Computed values

A titanium atom occupying a silicon lattice site (Ti_Si) in orthorhombic Si2N2O (No. 36) (total magnetic moment 1 μB for q = -1 and 2 μB for q = -2) was studied in HISS + one-dimensional multiphonon theory with HSE06 coupling (remark: one charge is never the lowest (negative U); depends on where the coupling is taken; such values missed their lab check badly, and real capture can be far faster), where its direct multiphonon electron capture cross-section at 300 K, charge state -1 equals 5.4e-23 cm².
A phosphorus atom occupying a silicon lattice site next to a phosphorus atom occupying a silicon lattice site (P_Si–P_Si) in tetragonal HfSiO4 (No. 141) (charge -1, spin 1/2, about C1 symmetry, nucleus: O with 1 P at 1.74 Å and 2 Hf at 2.15 to 2.24 Å, 1.74 Å from the atom with the most spin) was studied in DFT-HSE06 (remark: this charge is never the stable one), where its isotropic ¹⁷O HFCC equals -76.0 MHz, its A_dip(¹⁷O) (A∥ = A_iso + 2A_dip) equals -10.1 MHz, its ¹⁷O quadrupolar coupling constant CQ equals -5.77 MHz, its nuclear quadrupole coupling asymmetry η equals 0.48, its atomic spin population (Voronoi partitioning) equals 0.074 electrons and its site-projected net spin of s character (PAW sphere) equals 0.008 electrons.
Within r²SCAN ΔSCF on r²SCAN+rVV10 geometries, a C atom (in CH3; bonded to 3 H, and to Si of the surface) of reacted HfCp2Me2 (split into C11H13FHf (with F from the slab, with no bond to the surface) and CH3 (on Si)) on β-Si3N4(0001) carrying 6.0 F nm⁻² and 6.0 NH nm⁻² (adsorption density 0.67 nm⁻²) (remark: not checked against measurements; other products may be lower) is found to have a core-level C 1s binding-energy shift (relative to C bonded to 3 H and Hf in gaseous HfCp2Me2) of 0.94 eV, an initial-state part of the C 1s shift (relative to C bonded to 3 H and Hf in gaseous HfCp2Me2) of 1.56 eV and a final-state (screening) part of the C 1s shift (relative to C bonded to 3 H and Hf in gaseous HfCp2Me2) of -0.62 eV.
Within harmonic transition-state theory on optB88-vdW//rev-vdW-DF2, the surface reaction BHOC(CF3)(CHC(CF3)(O))(ads) → hfac(ads) + BH(ads) on Rh(100) (hfac: hexafluoroacetylacetonate) (remark: the same calculation in rev-vdW-DF2 missed its lab check on barriers; further bonds break past the saddle) is found to have a decadic logarithm of the forward rate coefficient in s⁻¹ at 200 °C of 5.3, a decadic logarithm of the forward rate coefficient in s⁻¹ at 300 °C of 6.6, a decadic logarithm of the forward rate coefficient in s⁻¹ at 400 °C of 7.6 and a log10 of the backward rate constant in site⁻¹ s⁻¹ at 300 °C and unit coverages of 3.6.
Within r²SCAN+rVV10, C2H5OH* on an otherwise adsorbate-free Ag(111) facet (molecular adsorbate, areal density 0.87 nm⁻²) is found to have an energy cost of deforming the surface to its adsorbed geometry of 0.01 eV, an E_def(adsorbate) of 0.01 eV, an interaction energy of the deformed adsorbate and surface of -0.57 eV and a nonlocal dispersion contribution to the adsorption energy of -0.27 eV.
Within r²SCAN+rVV10, a Mo atom (bonded to O and 4 Cl, and to O of the surface) of intact adsorbed MoOCl4 on Mo(110) slab with a p(2×1) array of O adatoms in threefold-coordinated hollows (½ monolayer) (adsorption density 0.89 nm⁻²) (remark: partly dissociated, with a bond stretched by over 18%; at best metastable, as a reacted form is lower) is found to have an interatomic distance between bonded Mo and O atoms of 2.06 Å, a smallest bonded Mo–Cl distance of 2.26 Å, a Mo-Cl bond length (max) of 2.76 Å, a length of the Mo-O bond to the substrate of 2.31 Å and a height h above the top non-H atom of the adsorbate-free slab of 1.9 Å.
Within DD-PBE0 on HSE06 geometries, P on Si's site next to P on Si's site in ZrSiO4 (I41/amd) (charge +1, spin 1/2, about Cs symmetry, nucleus: P with 4 O at 1.52 to 1.55 Å, part of the defect, 3.7 Å from the atom with the most spin) (remark: this charge is never the stable one) is found to have an atomic spin population (Voronoi partitioning) of 0.008 electrons.
Those unreacted O-H bonds that were held in place (3 per cell) around the step O-SiMe3* + SiCl4 → O-SiCl3* + SiMe3Cl (earlier: SiMe3(NMe2) binds at O-H and loses NMe2 as HNMe2) on α-cristobalite SiO2(101) with 4.9 single silanols per nm² (1.6 nm² cell) was studied in finite-field PBEsol (remark: not checked against measurements; each bond is taken as a local mode), where its combined infrared band strength of their stretches prior to the step, for polarisation normal to the surface equals 24 km/mol.
An O atom (bonded to 1 In, 1 Ga and 2 Zn at 1.85 to 2.30 Å) in amorphous oxide with a metal composition of In:Ga:Zn = 2:3:1 (non-defective cell, melt-quench realization 5) was studied in HSE06 on r²SCAN geometries (remark: such values missed their lab check; a learned potential made the glass), where its ¹⁷O C_Q equals 3.36 MHz.
Be migration by the vacancy mechanism in BN (F-43m) (path: the lowest for long-range travel, on B's site, paired with a vacancy of B, charge -4) was studied in DFT-HSE06 (remark: the pair may not be bound; not checked against measurements), where its minimum eigenvalue of ΔPij = Pij(saddle) − ⟨Pij(ground state)⟩, averaged over orientations, P being the elastic dipole tensor (positive for expansion) equals -6.7 eV, its middle principal value of the elastic dipole difference between the transition state and the orientational average of the ground state, positive for expansion equals -1.8 eV and its largest eigenvalue of ΔPij = Pij(saddle) − ⟨Pij(ground state)⟩ averaged over orientations (positive for lattice expansion) equals 14.2 eV.
Within DD-r²SCAN, a calcium atom occupying an aluminum lattice site next to a silicon atom occupying an aluminum lattice site (Ca_Al–Si_Al) in α-Al2O3 (No. 167) (most stable configuration of each charge state) (remark: not checked against measurements) is found to have an algebraically smallest eigenvalue of Pij, the elastic dipole tensor, in the 0 charge state (positive if the crystal expands) of 9.6 eV, an intermediate eigenvalue of the elastic dipole tensor in charge state 0 (positive for lattice expansion) of 17.5 eV and a P1 in the 0 charge state (elastic dipole principal values ordered P1 ≥ P2 ≥ P3, positive for dilatation of the crystal) of 17.5 eV.
An O atom (bonded to 1 In and 3 Zn; 3.62 Å from the defect) at an O vacancy holding one H (charge -1; as H on metal; the missing O was bonded to 3 In and 1 Zn; nearest metals Zn at 1.8 Å, In at 1.9 Å, Zn at 2.0 Å, In at 2.8 Å and In at 3.7 Å) in amorphous In-Zn oxide (In:Zn = 1:3) was studied in HSE06 on r²SCAN geometries (remark: such values missed their lab check; a learned potential made the glass; it may ionize in a larger cell; metals trap two of the electrons, and in HSE06 such forms are almost never as stable as charge +1; includes a lasting rearrangement of the glass), where its ¹⁷O C_Q equals 1.90 MHz.